Computed values

When the gas-phase protolysis WHBr4 + H2 → WH2Br3 + HBr is calculated with ωB97X-D3(BJ), the W–Br interatomic distance for the bond that reacts in the first reactant is 2.42 Å, the MBO of the reacting W–Br bond in reactant 1 is 1.16, the atomic charge of W in the first reactant from Hirshfeld population analysis is 0.38 e, the reacting H–H bond distance in reactant 2 is 0.76 Å and the MBO(H–H) for the reacting bond in the second reactant is 1.00.